First-principles data

LaYIr2P2O2 (space group P4mm), selenium incorporated on the phosphorus sublattice (Se_P) (site 1 of 2), 1 in every 8 substituted
functional: r2SCAN meta-GGA
energy of substitution: 0.98 eV

Nb6PtAl (space group Pm-3), Ga substituting for Al, 1 in 4
functional: DFT (PBEsol)
density of states within about 0.4 eV of the Fermi energy: 1.157 states/eV per atom

Sc2RuIr(110) (space group Fm-3m), 9.0 Å thick layer
functional: HSE06 hybrid DFT
remark: doubtful: it includes the strain energy of another functional's geometry
specific surface energy: 2.32 J m-2

InGaGe2Te6 (space group P312)
functional: SCAN+rVV10
enthalpy of formation: -0.14 eV per atom

CaYAuSn(110) (space group F-43m), 5.2 Å thick layer
functional: optB88-vdW
remark: doubtful: it includes the strain energy of another functional's geometry
specific surface energy: 0.76 J m-2

NaHgPbSb (space group F-43m), bismuth incorporated on the lead sublattice (Bi_Pb), 6.25% Bi-doped
functional: DFT (PBEsol)
calculated energy separation between the highest filled and lowest empty states: 0.000 eV

NbPd(110) (space group P4/mmm), 9.8 Å thick layer
functional: DFT (PBEsol)
specific surface energy: 2.44 J m-2

LiBa3Ru2O9 (space group P-3m1), neutral native lithium interstitial (Li_i), 30-site supercell
functional: r2SCAN meta-GGA
largest host-atom relaxation distance: 0.984 Å

AgInSeTe(11-20) (space group R3m), 6.7 Å thick layer
functional: HSE06 hybrid DFT
calculated E_gap: 1.16 eV

InGaNAs (space group Cm), phosphorus incorporated on the nitrogen sublattice (P_N) (next to 1 Ga and 3 In), 1 in every 8 substituted
functional: r2SCAN meta-GGA
energy of substitution: -0.42 eV

ordered In0.25Al0.75Te (space group P63mc), silicon incorporated on the aluminum sublattice (Si_Al) (site 2 of 3), 1 in every 18 substituted
functional: PBE0-1/3
remark: doubtful
calculated largest spacing between adjacent energy levels near the Fermi level: 0.893 eV
total spin moment per cell: 0.500 μB
largest atomic spin magnetic moment: 0.049 μB

In3SnBi (space group C2/m), gallium incorporated on the indium sublattice (Ga_In) (next to 3 Bi, 6 In and 3 Sn), 1 in every 18 substituted
functional: DFT (PBEsol)
remark: doubtful: the cells may differ in a second way, such as a distortion that only some of them made, so their differences needn't come from the stated change
avg. dopant–NN distance (12 neighbors): 3.315 Å

Ba2PbSrO4 (space group Cmmm)
functional: DFT (PBEsol)
CBM effective mass: 0.57 m0

GaAl4PSb4 (space group Cm), neutral antisite aluminum on the antimony sublattice (Al_Sb) (next to 3 Al and 1 Ga), 30-site supercell
functional: DFT (PBEsol)
remark: doubtful
total spin moment per cell: 0.337 μB
largest atomic spin magnetic moment: 0.049 μB

Bi2In2Te3S3 (space group Pm)
functional: rVV10
calculated E_gap: 0.31 eV

1T-PtS2
functional: r2SCAN+D3(BJ)
lattice parameter a: 3.552 Å
c-axis lattice parameter: 5.089 Å
experimental value: a = 3.537 Å (CdI2 type)

ZrTiCu (space group Cm)
functional: DFT (PBEsol)
atomic volume: 16.7 Å³/atom

Rb2SnZn2Te4 (space group C2/m), (010) surface, 8.9 Å film
functional: r2SCAN meta-GGA
calculated lowest direct bandgap: 1.388 eV

glaserite-type Rb3NaRu2O8, chlorine incorporated on the oxygen sublattice (Cl_O) (2-fold site), 1 in every 24 substituted
functional: r2SCAN meta-GGA
calculated largest spacing between adjacent energy levels near the Fermi level: 0.910 eV
calculated energy separation between the highest filled and lowest empty states: 0.910 eV

Nb2Ru3In (space group P4/mmm)
functional: PET-OMAD-S (machine-learned potential)
enthalpy of formation: -0.22 eV per atom

V5Ru2Fe (space group I4/mmm), (100) surface, 8.3 Å film
functional: DFT (PBEsol)
specific surface energy: 3.05 J m-2

ordered Fe3Ga0.5Al0.5 (space group P4/mmm)
functional: MACE-MPA-0 (machine-learned potential)
bulk modulus B: 151 GPa

Nb2In (space group I4/mmm), neutral antisite indium on the niobium sublattice (In_Nb), 27-site supercell
functional: HISS
density of states within about 0.4 eV of the Fermi energy: 0.479 states/eV per atom

Ga2Al2NP3 (space group R3m)
functional: SevenNet-0+D3(BJ) (machine-learned potential)
elastic stiffness coefficient c44: 33.60 GPa
ν_VRH: 0.342
theoretical Vickers hardness (H_v, empirical model): 4.942 GPa
longitudinal sound velocity v_l (polycrystalline): 6.160 km s⁻¹
polycrystalline transverse sound velocity: 3.017 km s⁻¹
Θ_D (elastic): 389.8 K